Calculated properties

DFT-PBEsol run on TiHfCN (#8), -0.75% uniaxial strain along [010] finished: electronic DOS in a window of about ±0.4 eV centered on the Fermi energy = 0.280 states/eV per atom, ΔE vs. the undeformed cell = 0.943 meV atom⁻¹, uniaxial stress (+ tensile, − compressive) = -3.598 GPa
DFT-PBEsol run on MoZr5N6 (#187), on the lattice of HfZr5N6 finished: electronic DOS in a window of about ±0.4 eV centered on the Fermi energy = 0.422 states/eV per atom